crystal, case, functional, remark, initial-state In 1s core-level binding energy shift relative to the In average in the defect-free film [eV], "initial-state contribution to the In 1s binding energy shift, referenced to the same atom with no defect present [eV]"
InGaZnO4 in the amorphous phase, "In atom (bonded to 5 O; to 6 O without the defect; 2.46 Å from the defect) at an O vacancy (charge +2; the missing O was bonded to 2 In and 1 Ga; nearest metals Ga at 2.4 Å, In at 2.5 Å, In at 2.5 Å, Ga at 3.0 Å and Zn at 3.1 Å)", DFT (r2SCAN), "not checked against measurements; a learned potential made the glass; without the cell's charged background, about 0.2 eV higher per unit of positive charge; with the core hole its sign may differ", 0.35, 0.54